DFT results

With PET-OMat-S (machine-learned potential), we obtain for an atomically thin sheet of P2Te2S an enthalpy of formation of 0.14 eV atom⁻¹.
Calculations on tetragonal HfZrN2F2 (P-4m2, #115) (+3% uniaxial strain along [110], other dimensions held) with GLLB-SC yield a calculated lowest direct bandgap of 5.939 eV.